Calculated properties

Compound	Space group	System	Method	Substitutional energy [eV]
In2GaAs2Sb	I-4m2	Cd substituting for In, 1 in 10	PET-OMat-S (machine-learned potential)	0.3
Nb3In	P4/mmm	Ga substituting for In (Ga_In), substituted fraction x = 1/8	r²SCAN	-0.3